DFT results

Q: What does HSE12+SOC give for the (110) surface of TaNbGe4 [C2/m] (9.4 Å film)?
A: The calculated band gap is 0.00 eV.

Task: estimate the vdW-DF-C09 result for Ca2NiC2 (010) [P-3m1, #164] (8.9 Å thick).
Answer: calculated band gap 0.00 eV

Q: What does HISS give for SrAg2Te2 (11-20) [P-3m1, #164] (11.6 Å thick)?
A: The calculated band gap is 2.22 eV.

Task: estimate the r2SCAN+rVV10 result for In2AlGa3As4Sb2 [P1, #1].
Answer: calculated band gap 0.59 eV

Task: estimate the r²SCAN result for GaBiV2O8 [P-1, #2].
Answer: calculated band gap 2.16 eV

Q: What does r²SCAN give for BaAlGeF (101) [P4/nmm, #129] (3.9 Å thick)?
A: The calculated band gap is 1.03 eV.

Q: What does N12-SX give for the (100) surface of K2CaBr4 [C2/m] (18.3 Å film)?
A: The calculated band gap is 5.21 eV.

Task: estimate the HISS result for BeZn3Se4 (11-20) [R3m, #160] (5.8 Å thick).
Answer: calculated band gap 3.32 eV

Q: What does optPBE-vdW give for YbCd2 (10-10) [P6_3/mmc, #194] (15.4 Å thick) (remark: 4f levels left out)?
A: The calculated band gap is 0.00 eV.

Task: estimate the HSE06 result for the (010) surface of MgCdHgS3 [Imm2] (8.2 Å film).
Answer: calculated band gap 2.43 eV

Task: estimate the PBEsol result for MoIr2 (001) [I4_1/amd, #141] (11.5 Å thick).
Answer: calculated band gap 0.00 eV

Q: What does HSE06 give for the (100) surface of CsRb4F5 [C2/m] (17.4 Å film)?
A: The calculated band gap is 5.42 eV.

Q: What does MS1 give for Ge2Sb4STe7 [Pm]?
A: The calculated band gap is 0.25 eV.

Q: What does PBEsol give for NbMoSi (10-10) [P-62m, #189] (11.9 Å thick)?
A: The calculated band gap is 0.00 eV.

Q: What does PBEsol give for La2Se3S [Imm2]?
A: The calculated band gap is 1.06 eV.

Task: estimate the HISS result for Ba3Sr3Bi2SbCl3 [Cm].
Answer: calculated band gap 1.76 eV

Task: estimate the HSE06 result for Ru6GaGe [P-6m2, #187].
Answer: calculated band gap 0.00 eV

Task: estimate the N12-SX result for ScTe3 [Cmcm, #63].
Answer: calculated band gap 0.00 eV

Q: What does r2SCAN+rVV10 give for La2AuCu (110) [Pmn2_1, #31] (7.9 Å thick)?
A: The calculated band gap is 0.00 eV.

Task: estimate the PBEsol result for La3Mn2N5 (100) [Immm, #71] (5.4 Å thick) (remark: not the ground state).
Answer: calculated band gap 0.00 eV

Task: estimate the HISS+SOC result for CdZn4S3Te2 [Imm2].
Answer: calculated band gap 1.91 eV

Task: estimate the HSE06 result for HfZrTi2O8 [P422, #89].
Answer: calculated band gap 4.60 eV

Task: estimate the HISS result for CdSn3Se4 (10-10) [R-3m, #166] (3.6 Å thick).
Answer: calculated band gap 0.97 eV

Q: What does PBEsol give for Y5SnSe4 (100) [I4/m, #87] (18.3 Å thick)?
A: The calculated band gap is 0.00 eV.

Task: estimate the HSE06 result for K4ThO4 (010) [C2/m, #12] (5.6 Å thick).
Answer: calculated band gap 1.59 eV

Q: What does PBEsol give for ZnAl (100) [P4/nmm, #129] (9.8 Å thick)?
A: The calculated band gap is 0.00 eV.

Q: What does LDA give for the (001) surface of CaMgIn [Pnma] (8.7 Å film)?
A: The calculated band gap is 0.00 eV.

Task: estimate the HSE06 result for B2AsP [P-4m2, #115].
Answer: calculated band gap 1.82 eV

Task: estimate the HSE06 result for Mg5Ni [P4/mmm, #123].
Answer: calculated band gap 0.00 eV

Q: What does N12-SX give for the (100) surface of Ba2NiB2O6 [C2/m] (12.3 Å film)?
A: The calculated band gap is 3.48 eV.

Q: What does r²SCAN give for HfMnO4 [P2/c, #13] (remark: not the ground state)?
A: The calculated band gap is 1.34 eV.

Task: estimate the HSE06 result for Sr2PdIn2Sn4 (101) [I4/mmm, #139] (22.7 Å thick).
Answer: calculated band gap 0.00 eV